Simulation summary

Within r2SCAN, an O atom (bonded to 4 Zn at 1.96 to 2.12 Å) in amorphous Ga-Zn oxide (Ga:Zn = 1:5) (defect-free, quenched sample 4) (remark: such values missed their lab check; a learned potential made the glass) is found to have a ¹⁷O quadrupole coupling constant (C_Q) of 3.49 MHz and an asymmetry parameter of the nuclear quadrupole interaction of 0.27.
Substitutional vanadium on the Al site in sapphire (alumina) (charge state +2) was studied in r2SCAN, where its distance between V and its 3 nearest O neighbours equals 1.78 Å, its stretching force constant between vanadium and each of its 3 nearest oxygen atoms equals 15.6 eV/Å², its d(V–O) for the 4th–6th nearest O atoms equals 1.98 Å and its radial spring constant between vanadium and the 4th to 6th closest oxygen atoms equals 3.2 eV/Å².
Vacancy-mediated migration of W in titanium disilicide (Cmcm, orthorhombic) (Ti-site substitution plus Ti vacancy, a < c < b cell convention) was studied in r2SCAN, where its Bader charge on W at the saddle point equals 0.28 e, its local magnetic moment on W in the transition state equals 0 μB, its saddle-point relaxation volume equals 9.0 Å^3 and its closest W-Si contact in the saddle-point configuration equals 2.57 Å.
The reaction Ge-Se + H2S → Ge-SH + H-Se of one molecule with one Ge-Se bond in a-GeSe2 (attack on the Ge of an GeSe2 unit at one 2.44 Å bond chosen for a low saddle point, leaving Se shared by 2 Ge with a bridging angle of 94°) was studied in r2SCAN on r2SCAN+rVV10 geometries (remark: not checked against measurements; a learned potential made the glass), where its relative energy ΔE of the reactant complex (free gas + empty glass = 0) equals 0.20 eV.
The band of the rock of CH3 bonded to Si (mixed with the antisymmetric Si-C stretch of CH3 bonded to Si; the 2nd highest in wavenumber of 3 such; 2 modes per cell) at the reacting site after the step Si-H* + SiMe3(NMe2) → Si-SiMe3* + HNMe2 on H-passivated Si(100)-2×1 surface made up of H–Si–Si–H dimers (1.2 nm² supercell) was studied in r2SCAN+rVV10 (remark: not checked against measurements; the product may have lower forms), where its infrared band strength per cell for out-of-plane polarisation equals 2.2 km/mol.
A pair made of substitutional Hf on the Al site and substitutional C on the N site (HfAl–CN) in w-aluminum nitride (charge -1, spin 1/2, about Cs symmetry, nucleus: Al with 1 C at 1.90 Å and 3 N at 1.90 to 1.91 Å, 3.22 Å from the atom with the most spin) was studied in r2SCAN on HSE06 geometries (remark: the isotropic part lacks core polarization), where its ²⁷Al Fermi contact coupling A_iso equals 30.2 MHz and its b(²⁷Al) = (A_∥ − A_iso)/2 equals 0.92 MHz.
Within r2SCAN-D4//ωB97X-D3(BJ), the gas-phase ion-pair formation e⁻ + Sb(NMe2)2 → Sb(NMe2)⁻ + NMe2⁺ (rearranged) + e⁻ (remark: not checked against measurements) is found to have a thermodynamic threshold energy at 0 K of 6.89 eV.
diffusion of tantalum along the Σ5 (210)[001] symmetrical tilt grain boundary in body-centered cubic molybdenum was studied in PBEsol (remark: the same calculation in r2SCAN missed its lab check), where its barrier to tantalum migration by an interstitial or interstitialcy mechanism along [001] equals 1.38 eV.
Within r2SCAN+rVV10, a single Rh adatom on monolayer 1T-PtS2 (remark: this method missed its lab check on barriers; the search for paths was incomplete; a saddle lies slightly off the traced path) is found to have an activation energy for adatom hopping along the easiest direction of 0.340 eV.
solid Y(thd)3(bipy) (molecular crystal, space group P-1, 2 formula units per primitive cell, hypothetical packing copied from the Dy analogue) was studied in r2SCAN+rVV10//rev-vdW-DF2 (remark: the same calculation in rev-vdW-DF2 missed its lab check on differences between like compounds; melting and decomposition are ignored), where its log10(p_vap/Pa) at 25 °C equals -14.0, its log10(p_vap/Pa) at 175 °C equals -1.7, its log10(p_vap/Pa) at 225 °C equals 0.7, its log10(p_vap/Pa) at 275 °C equals 2.7 and its T_sub(P_vap = 1 Torr) equals 532 K.
Within r2SCAN with half a core hole, an O atom (neighbours Ga at 1.81 Å (which has 4 O), Zn at 1.87 Å (4 O), Zn at 2.07 Å (5 O); 2.63 Å from the defect) at an O vacancy (charge +2; the missing O was bonded to 2 Ga and 2 Zn; nearest metals Ga at 2.2 Å, Zn at 2.4 Å, Zn at 2.5 Å, Ga at 2.6 Å and Ga at 3.2 Å) in amorphous Ga-Zn oxide (Ga:Zn = 1:1) (1 eV broadening, energy scale calibrated to ZnO's measured peak) (remark: such values missed their lab check; a learned potential made the glass) is found to have a photon energy at which the O K-edge absorption cross section first reaches 0.25 Mb of 531.59 eV, a centre of gravity of the oxygen K-edge X-ray absorption spectrum over 528–548 eV of 538.91 eV, an energy of the 1st of 3 peaks in the oxygen K-edge X-ray absorption spectrum of 536.6 eV, an O K-edge absorption peak energy (2nd of 3 peaks) of 541.4 eV and a photon energy at the 3rd of 3 O K-edge absorption maxima of 545.7 eV.
Within ωB97M-V/C-PCM//B3LYP-D4, the aqueous oxidation of the Si-H bond of Si(SiH3)3-H (a cluster model of silicon) by HO2⁻ (no further explicit waters, etchant at 1 mol/L, multistep oxidation) (remark: this method missed its lab check; no saddle was found, so a constrained structure stands in for it; in ωB97M-V/SMD it lies below a neighboring minimum, so is no barrier from that side; with so few waters the separated reactants lie too high, so the etchant seems too reactive) is found to have a Gibbs free energy change at 25 °C from the separated reactants to transition state 1 (Si-O bond-forming step) of 5.5 kJ mol⁻¹.
A Ga atom (bonded to 4 O; 3.99 Å from the defect) at an O vacancy holding one H (charge +1; as H on metal; the missing O was bonded to 3 Ga; nearest metals Ga at 1.9 Å, Ga at 2.2 Å, Ga at 2.2 Å, Ga at 3.2 Å and Ga at 3.4 Å) in amorphous Ga2O3 was studied in r2SCAN (remark: not checked against measurements; a learned potential made the glass; without the cell's charged background, about 0.2 eV higher per unit of positive charge; with the core hole its sign may differ), where its Ga 1s binding energy shift in the initial-state approximation, relative to the Ga mean in the pristine film equals -0.02 eV and its Ga 1s BE shift (initial state only, same atom, defective minus pristine) equals -0.15 eV.
the gas-phase silylation reaction Al(CH3)3 + Si2Cl6 → Al(SiCl3)(CH3)2 + SiCl3CH3 was studied in transition-state theory with Eckart tunneling on ωB97M-V//ωB97X-D3(BJ) (remark: not checked against measurements), where its base-10 logarithm of the high-pressure-limit probability of reaction per collision at 100 °C equals -19.2, its base-10 logarithm of the high-pressure-limit probability of reaction per collision at 200 °C equals -16.4, its base-10 logarithm of the high-pressure-limit probability of reaction per collision at 300 °C equals -14.6 and its base-10 logarithm of the high-pressure-limit probability of reaction per collision at 400 °C equals -13.3.
Ta substituting for Co at the coincidence interface of Si-terminated CoSi2(111) with Ta-terminated WC-type TaN(0001) (area per solute 0.86 nm², supercell with 7:12 surface cells, rotation angle 10.9°, in-plane strains in TaN of -2.2% and -2.2%) was studied in PBEsol (remark: not checked against measurements; an idealized interface, with no sites tried inside the TaN), where its segregation energy from its most stable form, off the lattice sites beside an empty Co site, in bulk CoSi2 (negative if bound) (most stable site) equals -1.53 eV.
an interstitial O2 molecule in amorphous In-Ga oxide (In:Ga = 3:1) (at a site beside a void where it rests at charge 0 as a triplet O2 molecule, with O bonded to In at 2.36 Å, and O bonded to In at 2.50 Å, Fermi level at the conduction band minimum, against O2 gas) was studied in HSE06 (relaxed in HSE06) (remark: a learned potential made the glass; not checked against measurements, and a related check on crystals missed; without dispersion; one site in one model; includes a lasting rearrangement of the glass), where its E_f (q = -1) equals 0.31 eV.
Within harmonic transition-state theory on optB88-vdW//rev-vdW-DF2, SiH4* + F* → SiH3* + HF* on Si-terminated NbSi2(10-12) with a F precoverage of 16.3 per nm² (1.53 nm² surface supercell) (remark: the same calculation in rev-vdW-DF2 missed its lab check on clean surfaces' barriers; the surface itself rearranges; the layer rearranges into a higher form than its reference, and a lower one may exist; the layer has a lower arrangement that the search missed; may include a further rebuilding of the surface; only an estimate, as no saddle converged) is found to have a common logarithm of the rate constant of the back reaction in s⁻¹ per site, at 300 °C and unit coverages of 0.9.
Within PBE0-D3(BJ)//ωB97X-D3(BJ), the gas-phase AlF3 + BBr3 ligand-exchange product complex before dissociation into AlBrF2 and BBr2F (multiplicity: singlet) (remark: not checked against measurements) is found to have an enthalpy at 298 K with respect to the infinitely separated reactants of -125.4 kJ mol⁻¹.
Ru(Me-amd)2(CO)2 adsorbed on Ru(10-15) precovered with 5.9 NH per nm² (1.69 nm² cell, Me-amd: N,N'-dimethylacetamidinate) was studied in RPBE//rev-vdW-DF2 (remark: the same calculation in rev-vdW-DF2 missed its lab check on clean surfaces; the layer rearranges into a higher form than its reference, and a lower one may exist; an adsorbed state may be short-lived; the search may have missed a lower arrangement of the layer), where its change in E_ads with respect to the pristine surface (positive = less strongly bound) equals 3.19 eV.
Within r2SCAN ΔSCF, an O atom (bonded to 2 Si at 1.61 to 1.66 Å with an angle of 138°; 2.4 Å from the defect's centre; 3.7 Å into the amorphous SiO2 from the electrode's outer plane) at an O vacancy (1.9 Å into the amorphous SiO2 from the electrode's outer plane) in a stack of a-SiO2 between two TiN(001) contacts (1.7 extra O/nm²) (remark: atoms' shifts narrowly missed their lab check; one small model of the interface; the shift's zero is unsure by a few tenths of an eV) is found to have an O 1s core-level shift (CLS) referenced to the average binding energy 3 to 5.5 Å from the metal in amorphous SiO2 with the defect absent of -0.99 eV.
V_O at the 180° (010) DW in polar o-phase HfO2 (Pca2_1) (with the tetragonal pattern reversed and the polar layers in register, which is locally Pbca, at +1% biaxial strain across the polar axis, charge +2, defect at (0.25, 0.75, 0.25) of the non-polar parent's cell, 3-fold O site, one defect per 53 Å² of wall) was studied in HSE06 on r2SCAN+rVV10 geometries (remark: not checked against measurements; uncorrected for its images' field, which can attract the wall), where its binding energy of the defect to the domain wall, positive for attraction equals -0.001 eV and its magnitude of the defect energy difference between the two domains equals 0.000 eV.
An In atom (bonded to 6 O; 3.70 Å from the defect) at an O vacancy with one H 4.4 Å away (charge +1; as H on metal; the missing O was bonded to 1 In and 2 Ga; the metals nearest to the vacant site are Ga at 2.1 Å, Ga at 2.5 Å, In at 2.7 Å, In at 3.1 Å and Ga at 3.2 Å) in amorphous ternary oxide containing indium and gallium in a mole ratio of 2 to 1 was studied in HSE06 on r2SCAN geometries (remark: such values missed their lab check, which had only other elements; a learned potential made the glass), where its C_Q (e²qQ/h) of ¹¹⁵In equals -130 MHz.
Within rev-vdW-DF2, the reaction Ni(tmeda)Cl2* → Ni(CH3N(CH2)CH2CH2N(CH3)CH3)Cl2* + H* on Al-terminated NiAl(100) (tmeda: tetramethylethylenediamine) (remark: this method puts whole depositions too far uphill) is found to have a Δ_rE for separately adsorbed species of -0.83 eV.
Within rev-vdW-DF2//r2SCAN+rVV10, the reaction Sr(CH3COO)2* → Sr vacancy + Sr(CH3COO)2(g) at a top Sr atom (originally bonded to 7 F) on SrF2 surface with (111) orientation (surface unit cell of 1.29 nm²) (remark: not checked against measurements) is found to have an E_des(etch product) of 5.24 eV.